Calculated properties

| Formula | System | Functional | Remark | Result |
|---|---|---|---|---|
| pristine W(110) | H2 adsorbed on a full inhibitor layer of 2,2,6,6-tetramethyl-3,5-heptanedione (enol) (bound by Hthd → C11H19O2* + ½ H2; 1.3 per nm²), supercell area of 1.48 nm² | rev-vdW-DF2//r2SCAN+rVV10 | r2SCAN+rVV10 missed its lab check on layers' densities and losses | molecular adsorption energy (negative if bound) -0.10 eV |
| a-HfO2 with an OH site density of 6.7 sites/nm² | reaction [C6H6N]* + Hf(NO3)4 → NO3* + [C6H6N]Hf(NO3)3 at a full inhibitor layer of aniline (bound by aniline + OH* → C6H6N* + H2O; 4.2 per nm²), less one molecule per cell,, supercell area of 1.19 nm² | HSE06-D3(BJ)//r2SCAN+rVV10 | not checked against measurements; one patch of a glass that a learned potential made | reaction energy (from the separated reactants to the separated products) 0.32 eV |
| amorphous SiO2 with 4.1 OH per nm² | reaction O-H* + Ru(tmm)(CO)3 → O-Ru(CO)3(tmm·H)* (Ru(tmm)(CO)3 = tricarbonyl(trimethylenemethane)ruthenium) at a full inhibitor layer of phenylphosphonic acid (bound by PhPO3H2 + OH* → PC6H6O3* + H2O; 3.4 per nm²), less one molecule per cell,, 1.45 nm² cell | r2SCAN+rVV10 | not checked against measurements; one patch of a glass that a learned potential made; the slab has a lower form | transition-state energy (relative to the separated reactants) 0.80 eV; activation barrier (from the adsorbed state) 1.61 eV; shift of the transition-state energy by the inhibitor (inhibited less uninhibited surface, each at its best site) 0.64 eV; reaction energy (from the separated reactants to the adsorbed products) -0.03 eV |
| pristine TiN(100) | reaction Mo(CO)6 → Mo(CO)5* + CO*, supercell area 1.16 nm², p_gas = 10 Pa | transition-state theory on rev-vdW-DF2//r2SCAN+rVV10 | this method missed its lab check on sticking probabilities; a higher saddle may lie on the way; an unconfirmed saddle; the product can fall back, so it assumes a further step that takes 1 s | log10 of the net rate per site in s⁻¹, ignoring competing reactions (150 °C) 4.1; log10 of the net rate per site in s⁻¹, ignoring competing reactions (250 °C) 1.4; log10 of the net rate per site in s⁻¹, ignoring competing reactions (350 °C) -1.3; log10 of the net rate per site in s⁻¹, ignoring competing reactions (450 °C) -3.3 |
| pristine Ru(0001) | H2 adsorbed on a full inhibitor layer of butanoic acid (bound by nPrCOOH → C4H7O2* + ½ H2; 6.3 per nm²), supercell area of 1.57 nm² | r2SCAN+rVV10 | this method missed its lab check on layers' densities and losses | molecular adsorption energy (negative if bound) -0.50 eV |
| pristine Cu(111) | reaction [C4H2S]H* + RuO4 → [C4H2S]ORuO2(OH)* at a full inhibitor layer of thiophene (bound by thiophene → C4H3S* + ½ H2; 4.7 per nm²), supercell area of 1.48 nm² | r2SCAN+rVV10 | - | Bader charge of the reacting C atom at the transition state -0.03 e; Bader charge of the reacting H atom at the transition state 0.18 e |
| model of the native oxide film on cobalt, wurtzite CoO(0001) with bridging OH at a surface density of 5.7 nm⁻² | reaction O-[C6H11]* + MoCl5 → O-MoCl4* + [C6H11]Cl* at a full inhibitor layer of 3-hexyne (bound by hexyne + H* → C6H11*; 2.8 per nm²), supercell area 1.40 nm², p_gas = 10 Pa | transition-state theory on HSE06-D3(BJ)//r2SCAN+rVV10 | not checked against measurements; a higher saddle may lie on the way; a product has no bond to the surface, and might desorb; a surface atom is drawn up, over an unknown barrier; an unconfirmed saddle; its electronic state is in doubt; other bonds change too; the adsorbed precursor is ionized, so this holds only at about one per cell; with estimated vibrations | log10 of the net rate per site in s⁻¹, ignoring competing reactions (250 °C) -17.6; log10 of the net rate per site in s⁻¹, ignoring competing reactions (400 °C) -13.8; log10 of the net rate per site in s⁻¹, ignoring competing reactions (550 °C) -11.4 |
| Si(110), with one H on each top Si atom | reaction Si-H* + Hf(MeCp)2Me(OMe) → Si-Me* + HfH(MeCp)2(OMe) (Hf(MeCp)2Me(OMe) = methoxo(methyl)bis(methylcyclopentadienyl)hafnium), 1.25 nm² cell | r2SCAN+rVV10 | not checked against measurements | reaction energy (from the separated reactants to the adsorbed products) -0.87 eV; reaction energy (from the separated reactants to the separated products) -0.19 eV; desorption energy of the gaseous product 0.67 eV |
| a-Al2O3 with an OH site density of 7.2 sites/nm² | reaction O-H* + MoCl5 → O-MoCl4* + HCl at a full inhibitor layer of octylphosphonic acid (bound by OctPO3H2 → OctPO3H2*; 4.5 per nm²), supercell area 1.11 nm², p_gas = 10 Pa | transition-state theory on optB88-vdW//r2SCAN+rVV10 | not checked against measurements; from a constrained structure, not a true saddle; one patch of a glass that a learned potential made; the final products' energy is unknown; the reference layer relaxed to a lower form; the slab has a lower form; with estimated vibrations | log10 of the net rate per site in s⁻¹, ignoring competing reactions (250 °C) -47.4; log10 of the net rate per site in s⁻¹, ignoring competing reactions (400 °C) -37.4; log10 of the net rate per site in s⁻¹, ignoring competing reactions (550 °C) -31.0 |
| amorphous Si3N4 surface with 4.3 NH2 nm⁻² and 4.3 NH nm⁻² | reaction N-[C6H12BO2]* + Ru(EtCp)2 → N-Ru(EtCp)* + [C6H12BO2]EtCp (Ru(EtCp)2 = bis(ethylcyclopentadienyl)ruthenium) at a full inhibitor layer of pinacolborane (bound by HBpin + H* → BC6H12O2* + H2; 1.7 per nm²), supercell area 1.16 nm², p_gas = 10 Pa | transition-state theory on HSE06-D3(BJ)//r2SCAN+rVV10 | not checked against measurements; from a constrained structure, not a true saddle; its edge-sharing tetrahedra may be unusually reactive; one patch of a glass that a learned potential made; the final products' energy is unknown; the slab has a lower form; with estimated vibrations | log10 of the net rate per site in s⁻¹, ignoring competing reactions (150 °C) -69.3; log10 of the net rate per site in s⁻¹, ignoring competing reactions (250 °C) -56.4; log10 of the net rate per site in s⁻¹, ignoring competing reactions (350 °C) -47.5 |